At the DFT (LDA) level, a neutral gallium vacancy defect (site 5 of 5) in InGa5As5Sb (space group Pm, no. 6) (24-atom cell, μ_i = μ_i(pure element)) (remark: doubtful: it includes the strain energy of another functional's geometry) shows a formation energy of 2.32 eV. According to DFT (LDA), a neutral ruthenium-on-aluminum antisite in Hf6RuAl2 (space group P-62m, no. 189) (27-atom cell, μ_i = μ_i(pure element)) (remark: doubtful: it includes the strain energy of another functional's geometry) has a formation energy of 0.66 eV. According to PET-OMAD-S (machine-learned potential), a neutral zinc vacancy defect (site 2 of 2) in MgRh4Zn3 (space group R-3m, no. 166) (32-atom cell, μ_i = μ_i(pure element)) has a formation energy of 3.26 eV. At the rev-vdW-DF2 level, a neutral hafnium-on-aluminum antisite (site 2 of 2) in Hf2ZrIrAu2Al3 (space group Amm2, no. 38) (36-atom cell, μ_i = μ_i(pure element)) (remark: doubtful: it includes the strain energy of another functional's geometry) shows a formation energy of 1.12 eV. At the r²SCAN+rVV10 level, a neutral interstitial carbon atom in ZrCoZnIn (space group F-43m, no. 216) (32-atom cell, μ_i = μ_i(pure element)) (remark: doubtful: it includes the strain energy of another functional's geometry) shows a formation energy of 1.27 eV. According to hybrid DFT (HSE06), a neutral aluminum-on-gallium antisite in GaAl3N3P (space group Amm2, no. 38) (64-atom cell, μ_i = μ_i(pure element)) (remark: doubtful: it includes the strain energy of another functional's geometry) has a formation energy of -1.19 eV. At the hybrid DFT (HSE06) level, a neutral tantalum-on-molybdenum antisite (site 1 of 7) in Ta2Mo13 (space group P-1, no. 2) (30-atom supercell, Mo-rich conditions) (remark: doubtful: it includes the strain energy of another functional's geometry) shows a formation energy of -0.12 eV. At the MACE-MPA-0 (machine-learned potential) level, a neutral interstitial oxygen atom in Mg5Zn2In (space group Fmmm, no. 69) (32-atom cell, μ_i = μ_i(pure element)) shows a formation energy of -4.36 eV. According to DFT (PBEsol), a neutral native chlorine interstitial in RbKTl2Cl4 (space group P2/m, no. 10) (32-atom cell, μ_i = μ_i(pure element)) has a formation energy of 0.79 eV. At the PET-OMat-S (machine-learned potential) level, a neutral Mo-on-Ta antisite (site 1 of 2) in Ta3Mo5 (space group Cmmm) (32-atom cell, Mo-rich) shows a formation energy of -0.14 eV. At the DFT (r2SCAN) level, a neutral yttrium-on-aluminum antisite in Y3FeAl3Sn2 (space group P-62m, no. 189) (27-atom cell, μ_i = μ_i(pure element)) shows a formation energy of 1.16 eV. According to PET-OMat-S (machine-learned potential), a neutral phosphorus-on-nitrogen antisite (site 3 of 4) in CaP2N4 (space group Cc, no. 9) (28-atom cell, μ_i = μ_i(pure element)) has a formation energy of 3.95 eV. At the BEEF-vdW level, a neutral native gallium interstitial in In2Ga3N5 (space group I-4m2, no. 119) (50-atom cell, μ_i = μ_i(pure element)) (remark: doubtful: it includes the strain energy of another functional's geometry) shows a formation energy of 6.31 eV. According to DFT (PBEsol), a neutral arsenic vacancy defect (site 2 of 4) in Ga4AlAs4Sb (space group R3m, no. 160) (30-atom cell, μ_i = μ_i(pure element)) has a formation energy of 3.76 eV. According to hybrid DFT (HSE06), a neutral niobium-on-rhodium antisite in Nb6RhAu (space group Pm-3, no. 200) (32-atom cell, μ_i = μ_i(pure element)) (remark: doubtful: it includes the strain energy of another functional's geometry) has a formation energy of 0.96 eV. According to N12, a neutral native tin interstitial in Cd6SnO8 (space group Fm-3m, no. 225) (30-atom cell, μ_i = μ_i(pure element)) has a formation energy of 1.35 eV.